Calculated properties

Ta3MoC4 [#221]; RPA@r²SCAN; energy of mixing from TaC and MoC in the Fm-3m structure -1.266 meV/atom